Simulation summary

Li2La4AgAuO4Se4 (I-42m)
functional: B1WC
remark: doubtful: it includes the strain energy of another functional's geometry
mixing energy relative to LiLa2AgO2Se2 and LiLa2AuO2Se2 in the P-4m2 structure: -0.250 meV/atom